Simulation summary

With r²SCAN+rVV10 shifted to the HSE06 gap, we obtain for BaSr₂PbS₄ (space group Imma) a n (E ∥ a, λ = 589 nm) of 2.49, an index of refraction along b at a wavelength of 589 nm of 2.51 and a n (E ∥ c, λ = 589 nm) of 2.49.
Calculations on Na3Bi2VSe6 (space group C2/m) with r²SCAN+rVV10 yield an atomic volume of 24.6 Å³ per atom.
Calculations on LiMnO(PO4) (space group P-1) with r²SCAN+U yield an elastic constant C45 of 19.2 GPa, an elastic constant C46 of -0.8 GPa and an elastic constant C56 of 8.1 GPa.
With r²SCAN+rVV10, we obtain for BaPtAuBi₂ (space group P2₁/m) a mean Bader basin volume V_Bader of Ba of 27.2 Å^3, a mean Bader basin volume V_Bader of Pt of 27.5 Å^3, a mean Bader basin volume V_Bader of Au of 26.4 Å^3 and a mean Bader basin volume V_Bader of Bi of 27.0 Å^3.